## clean TiN (100) facet, Mo(CO)6 adsorbed on a full inhibitor layer of 3-hexyne (bound by hexyne → C6H9* + ½ H2; 2.8 per nm²), less one molecule per cell,, lateral cell area: 1.78 nm²
rev-vdW-DF2//r2SCAN+rVV10 results
remark: not checked against measurements
molecular adsorption energy, E(surface + molecule) − E(surface) − E(molecule): -0.45 eV